{"formula": "a parallel bilayer of ZrSe2 in AbC BcA stacking", "case": "sites lettered from the bottom, anions in capitals", "xc": "optB86b-vdW", "remark": "not checked against measurements; sensitive to the choice of valence shells", "total energy referenced to the AbC AbC stacking order [meV per unit cell]": 38.26, "interlayer separation measured between the facing planes of atoms [Å]": 3.164}